First-principles data

compound  symmetry  case  theory  E_form [eV/atom]
tetragonal La-Zr-Pt compound LaZrPt  P4/nmm, no. 129  -  DFT-r2SCAN  -0.9
tetragonal Mn-Fe-Co compound MnFeCo2  P4/mmm, no. 123  -  DFT-r2SCAN  -0.2
monoclinic Ba(C2H2O4)(C2O4)·2H2O  C2/c, no. 15  -  DFT-r2SCAN  -1.4
Ga7AlMo8O32  Fmm2  -  r²SCAN+U  -2.1
orthorhombic Cd2SiO4 (cadmium orthosilicate)  Fddd, no. 70  spin-unpolarized  DFT-r2SCAN  -2.1
monoclinic YbV4O8 (ytterbium vanadium oxide)  P21/c, no. 14  -  DFT-r2SCAN  -2.9
monoclinic LaSeS  P21/c, no. 14  -  DFT-r2SCAN  -2.1
orthorhombic Y16AlSi31 (yttrium aluminum silicide)  Fmm2, no. 42  -  DFT-r2SCAN  -0.6
trigonal Mg2In2Te5 (magnesium indium telluride)  P-3m1, no. 164  -  DFT-HSE06  -0.7
monoclinic NaNi2O4 (sodium nickel oxide)  P2/m, no. 10  -  r²SCAN+U  -1.1
orthorhombic BaCaNi3Ge2 (barium calcium nickel germanide)  Pmma, no. 51  -  DFT-r2SCAN  -0.5
triclinic La8Sc7GaO24 (lanthanum scandium gallium oxide)  P-1, no. 2  -  DFT-HSE06  -3.6